First-principles data

| Compound | Symmetry | Theory | Magnitude of the largest Mn magnetic moment within atomic spheres [Bohr magnetons] |
|---|---|---|---|
| Cl$_{8}$KMnSn$_{2}$ | #2 | HSE | 3.74 |